Q: What does DFT (r2SCAN) give for a (101) slab of ScLaSi in #139 (outermost layer Sc, subsurface La)?
A: The work function φ is 2.87 eV.